Simulation summary

Crystal	Symmetry	System	Theory	Remark	Isotropic hyperfine parameter a(⁶⁹Ga) [MHz]	⁶⁹Ga anisotropic hyperfine parameter b (A∥ = a + 2b) [MHz]
beta-Ga2O3	No. 12	O self-interstitial (O_i), charge -1, spin 1/2, about Ci symmetry, nucleus: Ga with 5 O at 1.86 to 2.00 Å, 2.0 Å from the atom with the most spin, mean of 2 alike	r2SCAN on HSE06 geometries	this charge is never the stable one; the isotropic part lacks core polarization; in a test radical the isotropic part was over 25% off the all-electron value	-76.8	-1.29
wurtzite GaN	P63mc	Fe on Ga's site next to a vacancy of N, charge +1, spin 5/2, about Cs symmetry, nucleus: Ga with 4 N at 1.94 to 1.95 Å, 3.19 Å from the atom with the most spin, mean of 2 alike	r2SCAN on HSE06 geometries	the isotropic part lacks core polarization; in a test radical the isotropic part was over 25% off the all-electron value	9.19	1.34